We ran r²SCAN+rVV10 on a Pb-on-As substitution in α-As2Te3 (space group #12) (4i Wyckoff site, 3 Te neighbours, mean distance 2.67 Å) and found that its Bader charge of the Pb atom (defect charge +1) is 0.71 e and its Bader charge of the Pb atom (defect charge -1) is 0.66 e.

When a Pb-on-In substitution in cubic InAl3As4 (space group #215) (alloy with an ordered atomic arrangement) is calculated with DFT (r2SCAN), the Bader charge of the Pb atom (defect charge +1) is 0.60 e, the Bader charge of the Pb atom (defect charge 0) is 0.59 e and the Bader charge of the Pb atom (defect charge -1) is 0.58 e.

We ran r²SCAN+rVV10 on a Pb-on-Mg substitution in tetragonal MgZnSe2 (space group #115) (alloy with an ordered atomic arrangement) and found that its Bader charge of the Pb atom (defect charge +2) is 1.02 e, its Bader charge of the Pb atom (defect charge +1) is 0.94 e and its Bader charge of the Pb atom (defect charge 0) is 0.89 e.

We ran DFT (r2SCAN) on Pb on Hf's site in HfZrO4 (space group P21) (an ordered alloy) (remark: this charge state isn't settled) and found that its Bader charge of the Pb atom (defect charge +2) is 2.21 e.